Crystal	Case	Method	Remark	Electric quadrupole coupling constant C_Q of the O-17 nucleus [MHz]
amorphous InGaZnO4 (cooled at 3 K/ps)	O atom (bonded to 2 In and 2 Ga; to 2 In and 1 Ga without the defect; 3.45 Å from the defect) at an O vacancy (charge +2; the missing O was bonded to 2 Ga and 1 Zn; nearest metals Ga at 1.9 Å, Ga at 2.0 Å, Zn at 2.7 Å, Zn at 2.8 Å and Zn at 3.2 Å)	HSE06 on r2SCAN geometries	such values missed their lab check; a learned potential made the glass	-2.39